Calculated properties

Ga$_{4}$Si$_{2}$TeSe (space group I$\bar{4}$) (2 GPa) was studied in HSE06, where its change in volume equals -3.069 %.